DFT results

With r2SCAN, from the optical spectrum, we obtain for trigonal N4Sc3Ti2 in P-3m1 (wavelength: 500, thickness: 10) a Drude plasma frequency of 2.92 eV.
With r2SCAN+rVV10, from the optical spectrum, we obtain for rhombohedral CaO6Sb3 in R-3 a Drude plasma frequency of 0.99 eV.
With r2SCAN, from the optical spectrum, we obtain for cubic Co4Ga3Ge in Im-3m a Drude plasma frequency of 4.65 eV.
With PBEsol, from the optical spectrum, we obtain for tetragonal Ga16Pd3Y4 in P4/mmm (wavelength: 633, thickness: 10) a Drude plasma frequency of 3.63 eV.
Calculations on cubic Fe13Ga3 in Pm-3m with r2SCAN, from the optical spectrum yield a Drude plasma frequency of 5.01 eV.
With r2SCAN+rVV10, from the optical spectrum, we obtain for orthorhombic Bi3Ca6O in Cmc2_1 a Drude plasma frequency of 1.64 eV.
With r2SCAN, from the optical spectrum, we obtain for orthorhombic In2IrLa5 in Pbam a Drude plasma frequency of 2.08 eV.
Calculations on orthorhombic Hf2NZn in Cmcm with r2SCAN, from the optical spectrum yield a Drude plasma frequency of 3.52 eV.